DFT results

Crystal & Symmetry & Method & Formation energy [eV per atom] \\
\hline
MnNi & No. 123 & vdW-DF-cx & -0.16 \\